- Si vacancy near the interface of nitrided SiO2 on the polar faces of 4H-SiC, 3.2 Å into the 4H-SiC from interface 1, the Si face, (0001), of 4H-SiC against nitrided SiO2: TASK (remark: one site in one model; the defect moves or rebonds away from this site; its rebonding leaves an atom further out short of a bond; a broken-symmetry spin state; the same calculation in HSE06 missed its lab check) +1/0 trap level above the valence band edge of 4H-SiC 1.58 eV